Simulation summary

dipotassium disilicate (K2Si2O5) (Cm, no. 8)
functional: r2SCAN
E_form: -2.65 eV/atom
measured: K2Si2O5 (γ): formation enthalpy = -593.5 kcal/mol (298 K)

B1 scandium monosulphide
functional: PBE
magnetic moment per atom: 0.00 μ_B/atom

BaPdIn2 (Cmcm, no. 63)
functional: r2SCAN
bulk modulus B_0: 45 GPa

LaIrAs2 (Pnma)
functional: r2SCAN
density ρ: 9.30 g/cm^3
atomization energy per atom: 5.18 eV/atom
D(E_F): 0.379 per eV per atom

Rb2OSeCl4 (Cmcm, no. 63)
functional: r2SCAN+rVV10
magnetic moment per atom: 0.00 μ_B/atom

Ra2LaBiO6 (Fm-3m)
functional: r2SCAN
density ρ: 8.42 g/cm^3
energy relative to the most stable decomposition products: -95 meV per atom
atomization energy per atom: 5.16 eV/atom

CeCuSbF (P4/nmm, no. 129)
functional: r2SCAN
magnetic moment per atom: 0.00 μ_B/atom

K2NaSbS3 (Cmc2_1, no. 36)
functional: HSE06
calculated direct gap E_g^dir: 3.47 eV

Tl3SbSe3 (P213)
functional: r2SCAN+rVV10
calculated band gap: 1.24 eV

Gd2NiAs2 (P63/mmc)
functional: r2SCAN
remark: the magnetic order is undecided
magnetic moment per atom: 0.00 μ_B/atom

FeCo2 (I4/mmm, no. 139)
functional: r2SCAN
site magnetic moment (max.): 2.99 μB
μ_0M: 2.26 T
magnitude of the spin polarization at the Fermi level: 58 %
magnetic energy difference ΔE = E_other − E_FM (lowest-energy other order): 239 meV per magnetic atom

cesium fluoborate (CsBF4) (F-43m, no. 216)
functional: PBE
density ρ: 2.97 g/cm^3
energy relative to the most stable decomposition products: 15 meV per atom
atomization energy per atom: 4.96 eV/atom
measured: CsBF4 (barite type, Pnma): density = 3.305 g/cm³

yttrium orthotantalate (YTaO4) (I4_1/amd, no. 141)
functional: r2SCAN
density ρ: 6.32 g/cm^3
energy relative to the most stable decomposition products: 143 meV per atom
atomization energy per atom: 7.33 eV/atom
measured: YTaO4 (phase not stated): density = 7.5 g/cm³ (Nb-activated phosphor)

MoSiO4 (I4_1/amd, no. 141), ISPIN = 1
functional: r2SCAN
E_form: -2.18 eV/atom

thorium oxide difluoride (ThOF2) (P6_3/mmc, no. 194)
functional: r2SCAN
E_form: -4.36 eV/atom
measured: ThOF2 (phase not stated): formation enthalpy = -398.8 kcal/mol

RbMnCl4 (R-3, no. 148)
functional: r2SCAN+U
atomic volume: 28.2 Å³/atom